Calculated properties

According to r2SCAN meta-GGA, BrCl5CsSiTl (Imm2, orthorhombic) has a lowest zone-center optical phonon frequency (negative if imaginary) of 18.29 cm-1.